{"formula": "amorphous HfO2 with 6.7 OH per nm²", "case": "reaction [C7H8N]* + HfCl4 → Cl* + [C7H8N]HfCl3 at a full inhibitor layer of p-toluidine (bound by toluidine + OH* → C7H8N* + H2O; 4.2 per nm²), 1.19 nm² cell, gas at 10 Pa", "xc": "transition-state theory on ωB97M-V//r²SCAN+rVV10", "remark": "not checked against measurements; an unconfirmed saddle; one patch of a glass that a learned potential made; with estimated vibrations", "log10 of the net turnover frequency in s⁻¹ at 150 °C, neglecting competing reactions": -9.6, "log10 of the net turnover frequency in s⁻¹ at 250 °C, neglecting competing reactions": -8.0, "log10 of the net turnover frequency in s⁻¹ at 350 °C, neglecting competing reactions": -7.0}